Task: estimate the DD-r2SCAN result for P replacing Si (P_Si) in ZrSiO₄ (zirconium(IV) silicate) (space group I4₁/amd) (net spin 1 μB at charge -2 and 0 μB at charge -3, in a metastable form at charge -3) (remark: one charge is never the lowest (negative U)).
Answer: configuration coordinate displacement ΔQ for the -2/-3 transition 2.65 amu^½ Å and ΔR_max between charge states -2 and -3 0.39 Å

Q: What does r2SCAN+rVV10 give for h-BN-like bulk Al₀.₆₇Sc₀.₃₃N (layers kept flat) with 2.08% cation-site Zn and 2.08% anion-site O substitution (stress-free, one quasi-random Al31Sc16ZnN47O cell)?
A: The effective coordination of N atoms is 4.6, the average bond length of N is 2.013 Å, the effective coordination of O atoms is 4.4 and the average bond length of O is 2.051 Å.

Q: What does r2SCAN on r2SCAN+rVV10 geometries give for an In atom (bonded to 3 C, and to Co of the surface) of intact adsorbed InMe3 on clean CoSi₂(111) surface with Si–Co–Si trilayer termination (coverage 0.91 per nm²) (remark: at best metastable, as a reacted form is lower)?
A: The ground-state Bader charge of In is 1.04 e, the q_Bader(In) with the core hole (hole charge included) is 1.29 e and the Bader electron gain ΔN of the adsorbate in response to core ionization (overestimates the transferred charge) is 0.66.

Q: What does harmonic transition-state theory on optB88-vdW//rev-vdW-DF2 give for the reaction Ru(EtCp)(dmpd)* → Ru(cyclo[C(CH2CH3)CCHCHCH])(dmpd)* + H* on Ru(10-15) precovered with 5.9 CO per nm² (1.69 nm² cell, dmpd: 2,4-dimethylpentadienyl) (remark: the same calculation in rev-vdW-DF2 missed its lab check on clean surfaces' barriers; the barrier may be too high, as the path starts above the reactants' lowest state; may be too fast, as any rise to the separated fragments isn't counted)?
A: The base-10 logarithm of the forward reaction rate constant in s⁻¹ at 200 °C is -3.3, the base-10 logarithm of the forward reaction rate constant in s⁻¹ at 300 °C is -0.3 and the base-10 logarithm of the forward reaction rate constant in s⁻¹ at 400 °C is 1.9.

Task: estimate the transition-state theory with Eckart tunneling on ωB97M-V//ωB97X-D3(BJ) result for the gas-phase protolysis SiH(N(CH3)2)3 + CH3OH → SiH(N(CH3)2)2(OCH3) + HN(CH3)2 (remark: this method missed its lab check on rates).
Answer: log10 of the fraction of collisions leading to reaction at 100 °C (high-pressure limit) -14.5, log10 of the fraction of collisions leading to reaction at 200 °C (high-pressure limit) -12.7, log10 of the fraction of collisions leading to reaction at 300 °C (high-pressure limit) -11.5 and log10 of the fraction of collisions leading to reaction at 400 °C (high-pressure limit) -10.6

Task: estimate the harmonic transition-state theory on optB88-vdW//rev-vdW-DF2 result for the reaction PF3* → PF2* + F* on Rh(100) (remark: the same calculation in rev-vdW-DF2 missed its lab check on barriers).
Answer: base-10 logarithm of the forward reaction rate constant in s⁻¹ at 200 °C 3.2, base-10 logarithm of the forward reaction rate constant in s⁻¹ at 300 °C 4.9, base-10 logarithm of the forward reaction rate constant in s⁻¹ at 400 °C 6.1, log10 of the reverse rate constant in s⁻¹ at 300 °C, per site at unit coverages 5.3 and log10 of the reactive sticking probability at 300 °C 0.0

Q: What does r2SCAN ΔSCF on r2SCAN+rVV10 geometries give for an N atom (in C8H26HfN4; bonded to H, 2 C and Hf; donating an H bond to O; one of 2 alike) of reacted Hf(NMe2)4 (turned into C8H26HfN4 (with H2 from the slab, on O)) on AlN(0001) surface with 3/4 of the topmost Al atoms terminated by OH and the remaining 1/4 by H₂O (coverage 1.00 per nm²) (remark: its lab check passed, but had no case like this; the slab has an unscreened polarization field; the surface is metastable, as it has a lower form; the slab's own field lowers the top's lines by roughly 0.55 eV against the substrate's; other products may be lower)?
A: The N 1s binding energy (referenced to the vacuum level of the adsorbate-free surface, calibrated to one measured line) is 405.17 eV, the N 1s BE shift from the substrate signal is 3.39 eV and the N 1s initial-state shift vs. the substrate line is 2.54 eV.

Q: What does DFT-r2SCAN give for B substituting for Si at the coincidence interface of Si-terminated NiSi2(111) with N-terminated TiN(111) (one solute atom per 0.88 nm², matched at 7:12 surface cells, rotated by 10.9°, TiN strained by -2.8% and -2.8%) (remark: not checked against measurements; an idealized interface, with no sites tried inside the TiN; the conductor would break within itself first; the fracture surfaces are metastable)?
A: The energy to move a solute from a substitutional site in bulk NiSi₂ to the NiSi₂ fracture surface (negative if bound) is -0.97 eV.

Task: estimate the HISS result for the Hf–vacancy complex (Hf_Si–V_N) in β-trisilicon tetranitride (space group P6₃/m) (on the N site with 3 Si neighbours at a mean 1.73 Å, net spin 0 μB at charge -1 and 1 μB at charge -2, in a metastable form at charge -2) (remark: such values missed their lab check).
Answer: reorganisation energy λ for q = -1, starting at the q = -2 equilibrium geometry 0.70 eV, Huang–Rhys S of the final charge state -1 after a vertical transition at the geometry of charge state -2 13, effective phonon energy ħΩ in charge state -1, along the -1/-2 configuration coordinate 43 meV, reorganisation energy λ for q = -2, starting at the q = -1 equilibrium geometry 0.68 eV, Huang–Rhys S of the final charge state -2 after a vertical transition at the geometry of charge state -1 12 and effective phonon energy ħΩ in charge state -2, along the -1/-2 configuration coordinate 44 meV

Task: estimate the HSE06 ΔSCF on r2SCAN+rVV10 geometries result for a surface Hf atom (bonded to 6 O, and to Cl of the adsorbate; 2.0 Å below the adsorbate-free surface's top heavy atom; one of 3 alike) beside the adsorbed product of the step O-H* + WCl5 → O-WCl4* + HCl on hydroxylated monoclinic HfO2(-111), with 2.3 terminal OH and 2.3 bridging OH per nm² (coverage 0.76 per nm²) (remark: its lab check passed, but had no case like this; the product may have lower forms; less sure for a transition metal in a compound).
Answer: Hf 4f7/2 BE shift from the substrate signal 0.32 eV

Task: estimate the B2GP-PLYP-D3(BJ)//ωB97X-D3(BJ) result for the gas-phase dissociative ionization e⁻ + WHEt5 → WHEt4⁺ (rearranged) + C2H5 + 2 e⁻ (remark: not checked against measurements; a ground state's spin is unsure).
Answer: thermochemical onset at 0 K 7.63 eV

Task: estimate the RPBE//rev-vdW-DF2 result for atomic H adsorbed on Al-terminated γ-TiAl(110) precovered with 4.4 Al(CH3) per nm² (1.37 nm² cell) (remark: the same calculation in rev-vdW-DF2 missed its lab check on clean surfaces).
Answer: E_form (ref. H₂(g)) 0.18 eV and ΔΔE_ads vs. clean surface (positive = weaker binding) 0.59 eV